Q: What does r²SCAN linear response give for IrNdPbLiO6 (space group P21, #4) (transition: Néel)?
A: The mean-field Néel temperature T_N from linear-response theory is 292 K, the θ_CW (linear response) is -555 K, the magnon bandwidth from linear-response theory is 66 meV and the magnon velocity from linear response is 28.9 km s⁻¹.

Q: What does r²SCAN+rVV10 give for Ga2TaTe5 (space group P21/m)?
A: The average volume per atom is 30.5 Å³ per atom.

Task: estimate the PBEsol result for Pd2V2Mg (space group I4/mmm, #139).
Answer: calculated density 7.74 g/cc, ΔE vs. competing phases 104 meV atom⁻¹ and electronic density of states at the Fermi level N(E_F) 0.89 per eV per atom

Q: What does r²SCANh give for TaNa3S4 (space group P-421c, #114)?
A: The calculated minimum direct band gap is 3.19 eV, the calculated density is 3.39 g/cc and the ΔE vs. competing phases is 24 meV atom⁻¹.

Task: estimate the r2SCAN result for ZnRu2Ba2Sb4 (space group P2/m, #10).
Answer: total magnetic moment per atom 0.00 Bohr magnetons per atom

Q: What does r2SCAN give for Sn4Rh4Fe3Ti4 (space group P-43m, #215)?
A: The calculated density is 8.66 g/cc, the ΔE vs. competing phases is 35 meV atom⁻¹, the cohesive energy per atom is 5.03 eV/atom and the electronic density of states at the Fermi level N(E_F) is 0.47 per eV per atom.

Q: What does PBEsol give for Al15CrC12 (space group R3m, #160)?
A: The shear modulus G is 95 GPa and the Young's modulus of elasticity is 238 GPa.

Task: estimate the r²SCAN+rVV10 result for V2BaS5 (space group Pmmn, #59).
Answer: average volume per atom 22.4 Å³ per atom

Q: What does r2SCAN give for W3TiSi2 (space group Pmn21, #31)?
A: The ΔH_f is -0.28 eV/atom.

Task: estimate the r2SCAN result for ScPdZnF7 (space group P-1, #2).
Answer: ΔH_f -2.88 eV/atom

Task: estimate the r²SCAN+rVV10 result for Au2HfS3 (space group P-1).
Answer: ΔH_f -0.82 eV/atom

Task: estimate the r²SCAN+rVV10 result for SbSiSe4 (space group P-1, #2).
Answer: average volume per atom 28.4 Å³ per atom

Task: estimate the r²SCAN+rVV10 result for NbAuSbTe4 (space group Pnma, #62).
Answer: calculated E_gap 0.00 eV

Q: What does r2SCAN give for Mo2SrO6 (space group P-1, #2)?
A: The ΔH_f is -2.51 eV/atom.

Task: estimate the r2SCAN result for the (21-31) face of AlNi3Si2 (space group P6/mmm, #191) (no spin).
Answer: specific surface energy 2.03 J/m²

Q: What does r²SCAN+U+rVV10 give for WCrF7 (space group P42/mmc, #131)?
A: The calculated density is 4.15 g/cc and the ΔE vs. competing phases is 123 meV atom⁻¹.